DFT results

## HCOOH on the TMM-covered Ru(10-15) surface (2.2 TMM nm⁻²), 1.35 nm² cell, tmm: trimethylenemethane
optB88-vdW//rev-vdW-DF2 results
remark: the same calculation in rev-vdW-DF2 missed its lab check on clean surfaces; the layer rearranges into a lower form than its reference; an adsorbed state may be short-lived; the search may have missed a lower arrangement of the layer
binding energy to the surface (negative if bound): -1.29 eV
ΔE_ads relative to the clean surface (positive = weaker adsorption): 0.00 eV

## Ta(NMe2)5 adsorbed on aminated monoclinic HfO2(001), with 3.8 bridging NH2 and 3.8 bridging OH per nm², coverage 0.95 per nm², intact
r²SCAN+rVV10 results
remark: not checked against measurements; the surface is metastable, as it has a lower form
ΔE_ads (negative means binding): -1.13 eV

## MoO2I adsorbed on the Mo (111) facet
RPBE//rev-vdW-DF2 results
remark: the same calculation in rev-vdW-DF2 missed its lab check; a pose with a barely broken bond is lower; some starts fell apart, so it may be short-lived
binding energy to the surface (negative if bound): -5.42 eV
formation energy referenced to solid Mo and gas-phase HI, H2O and H2: -4.16 eV

## RhF6 adsorbed on Rh(111) already carrying 11.9 Al adatoms per square nanometre, 1.01 nm² cell
optB88-vdW//rev-vdW-DF2 results
remark: the same calculation in rev-vdW-DF2 missed its lab check on clean surfaces; it may split as it lands; the search may have missed a lower arrangement of the layer
binding energy to the surface (negative if bound): -9.01 eV
ΔE_ads relative to the clean surface (positive = weaker adsorption): -4.71 eV

## CO adsorbate on the RhAl(110) slab with mixed Al–Rh termination and a pre-existing adlayer of 5.9 Al(CH3) units per nm², 1.01 nm² cell
r²SCAN+rVV10//rev-vdW-DF2 results
remark: the same calculation in rev-vdW-DF2 missed its lab check on clean surfaces; the layer rearranges into a higher form than its reference, and a lower one may exist
binding energy to the surface (negative if bound): -1.22 eV
ΔE_ads relative to the clean surface (positive = weaker adsorption): 0.84 eV

## NiCl2 on nickel-terminated δ-Ni2Si(100) (axes b < a < c) with a pre-existing chlorine coverage of 5.7 atoms per nm², 1.05 nm² cell
RPBE//rev-vdW-DF2 results
remark: the same calculation in rev-vdW-DF2 missed its lab check on clean surfaces; an adsorbed state may be short-lived; it may split as it lands
binding energy to the surface (negative if bound): -1.76 eV
ΔE_ads relative to the clean surface (positive = weaker adsorption): 0.98 eV

## SiH3CH3 adsorbed on the Ni/Si-terminated (111) surface of NiSi precovered with 1.9 Me-amd per nm², 1.54 nm² cell, Me-amd: N,N'-dimethylacetamidinate
optB88-vdW//rev-vdW-DF2 results
remark: the same calculation in rev-vdW-DF2 missed its lab check on clean surfaces
binding energy to the surface (negative if bound): -0.50 eV

## CF2 on an amorphous Ta2O5 film surface with [OH] = 4.7 nm⁻², coverage 0.79 per nm², intact
ωB97M-V//r²SCAN+rVV10 results
remark: not checked against measurements; one small patch, and a learned potential made the glass; the surface is metastable, as it has a lower form; at best metastable, as a reacted form is lower in r2SCAN+rVV10; a bond of the surface opens
ΔE_ads (negative means binding): -1.17 eV

## ZnEt2 adsorbed on bare diamond(100), with symmetric dimers (2×1), coverage 0.99 per nm², intact
ωB97M-V//r²SCAN+rVV10 results
remark: the same calculation in r2SCAN+rVV10 missed its lab check; at best metastable, as a reacted form is lower in r2SCAN+rVV10
ΔE_ads (negative means binding): -0.65 eV

## tetrakis(dimethylamino)tin(IV) adsorbed on clean palladium(111), coverage 0.95 per nm², intact
vdW-DF2 results
remark: the same calculation in r2SCAN+rVV10 missed its lab check; partly dissociated, with a bond stretched by over 18%
ΔE_ads (negative means binding): -2.53 eV

## cyclo[CH2CH2CH2CH2CHCH](ads) on Ir(100)
r²SCAN+rVV10//rev-vdW-DF2 results
remark: the same calculation in rev-vdW-DF2 missed its lab check
binding energy to the surface (negative if bound): -2.10 eV
formation energy relative to CH4(g) and H2(g): 3.81 eV

## AlMe2(OiPr) adsorbed on fluorinated rutile TiO2(110), with 5.2 terminal F and 5.2 bridging F per nm², coverage 0.87 per nm², intact
RPBE-D3//r²SCAN+rVV10 results
remark: not checked against measurements; depends on the slab's thickness; counts from the monomer, though the vapour can be largely dimers; the surface is metastable, as it has a lower form; at best metastable, as a reacted form is lower in r2SCAN+rVV10; a bond of the surface opens
ΔE_ads (negative means binding): -1.52 eV